Calculated properties

Crystal & Symmetry & Case & Method & Substitution energy [eV] \\
\hline
Ti2VMo5 & I4/mmm & Ta substituting for V, 1 in 4 & DFT-r2SCAN & -0.2 \\